Q: What does HSE06 give for fluorine replacing oxygen (F_O) in HfO2 in #29 (charge 0, spin 1/2, on the O site with 3 Hf at a mean 2.10 Å, about C1 symmetry, nucleus: Hf with 7 O at 2.03 to 2.27 Å, 5.77 Å from the atom with the most spin) (remark: hardly checked against measurements for such a metal; this charge is never the stable one; the electron may be partly the host's own; the orbital term is left out, and may be large; the isotropic part lacks core polarization)?
A: The A_iso(¹⁷⁷Hf) is 14.0 MHz and the axial part (A∥ − A_iso)/2 of the ¹⁷⁷Hf hyperfine tensor is 0.35 MHz.